DFT results

Formula  System  Theory  Remark  Energy change on adsorption of the intact molecule (negative if bound) [eV]
Mo (110), bare  iodoethane adsorbed, cell footprint 1.12 nm²  RPBE//r2SCAN+rVV10  not checked against measurements  -0.55